Computed values

Task: estimate the r2SCAN+rVV10 result for a surface Hf atom (bonded to 6 O and H, and to Si of the adsorbate; 1.6 Å below the adsorbate-free surface's top heavy atom) beside intact adsorbed SiH2 on a-HfO$_2$ (6.7 OH/nm²) (adsorption density 0.84 nm⁻²) (remark: one small patch, and a learned potential made the glass; at best metastable, as a reacted form is lower; a bond of the surface opens).
Answer: length of the shortest hafnium–oxygen bond 2.06 Å, maximum bond distance r$_{max}$(Hf–O) 2.26 Å, interatomic distance between bonded Hf and H atoms 2.21 Å and interatomic distance of the Hf-Si bond (substrate to adsorbate) 2.67 Å